Computed values

amorphous Al₂O₃ surface at a coverage of 7.2 OH per nm², C atom (bonded to 2 H, O and C; one of 3 alike) of intact adsorbed (3-aminopropyl)triethoxysilane, surface concentration Γ = 0.45 nm⁻²
functional: r²SCAN ΔSCF on r²SCAN+rVV10 geometries
remark: not checked against measurements; one small patch, and a learned potential made the glass; the surface is metastable, as it has a lower form
core-level C 1s binding-energy shift (relative to C bonded to 2 H, O and C in gaseous APTES): -0.09 eV
initial-state part of the C 1s shift (relative to C bonded to 2 H, O and C in gaseous APTES): 0.57 eV
final-state (screening) part of the C 1s shift (relative to C bonded to 2 H, O and C in gaseous APTES): -0.66 eV

diffusion of the F interstitial or interstitialcy along the Σ5 (310)[001] symmetric tilt grain boundary in rock-salt TiN
functional: GGA-PBEsol
remark: not checked against measurements; may depend on the cell's width
migration barrier along [13̄0]: 2.79 eV
lowest-direction migration energy relative to bulk: 1.07 eV
migration barrier in the easiest direction minus the bulk's, plus the segregation energy: -4.15 eV

bare cubic TaN(100), distorted, F atom (bonded to W, and to Ta of the surface; F-W 2.10 Å, F-surface Ta 2.13 Å; one of 4 alike) of intact adsorbed WF6, coverage 0.65 per nm²
functional: r²SCAN ΔSCF on r²SCAN+rVV10 geometries
remark: not checked against measurements; the thin slab distorts; the surface is metastable, as it has a lower form; a lower magnetic state wasn't used; the slab is probably too thin, so it may be 0.4 eV off; a bond of the surface opens
ΔBE(F 1s) vs. F bonded to W in WF₆(g) (adsorbate-free surface work function Φ added): -4.80 eV
F 1s BE shift, initial-state part (adsorbate-free surface WF added, reference: F bonded to W in gas-phase WF₆): -2.43 eV
electronic relaxation part of the work-function-corrected fluorine 1s XPS shift vs. F attached to W in WF₆ vapour (Φ of the adsorbate-free surface added): -2.37 eV

hexagonal germanium dioxide, Al_{Ge}–Hᵢ complex, minimum-energy configuration at every charge state
functional: HSE
remark: the supercell may bias an open shell's anisotropy; not checked against measurements
dE_f/dε_∥ ((001) biaxial strain, tension positive, charge state +1, E_F = E_VBM): 6 meV/%
dE_f/dε for uniaxial stress ∥ [100] (ε > 0 in tension, q = +1, E_F = E_VBM, min. over orientations): -17 meV/%
max ∂E_form/∂ε for [100] uniaxial stress, tension positive, maximum taken over orientations, charge state q = +1, ε_F = VBM: 12 meV/%